At the PBEsol level, MgS (P63mc) (+1% isotropic strain within the (0001) plane) shows a low-frequency dielectric constant of 6.8. As measured, unstrained MgS (rock salt, Fm-3m) has a static permittivity of 11.